Q: What does RPBE give for the (10-10) surface of HfN [P63/mmc] (8.1 Å film)?
A: The vacuum work function is 3.61 eV.
When HfN (Fm-3m) is measured, the work function is 3.7 eV.

Q: What does r²SCAN give for Zr2W2C3 [R3m]?
A: The DOS within ~0.4 eV of E_F is 0.360 states/eV per atom.